DFT results

Co21GaCrB6 [Fm-3m, no. 225], random substitutional alloy | r2SCAN meta-GGA | mean nearest-neighbour Co–Ga distance 2.38 angstrom | mean nearest-neighbour Co–Cr distance 2.35 angstrom